Computed values

Calculations on RbYBeF6 [#11] with TASK yield a computed TASK band gap indirectness (E_dir − E_g) of 0.00 eV. Calculations on SrPd2Si2 [#139] with r²SCAN yield a mean atomic volume of 18.5 Å³ per atom.